Computed values

We ran r²SCAN on ThPtSi in No. 109 and found that its G is 42 GPa and its E-modulus is 115 GPa.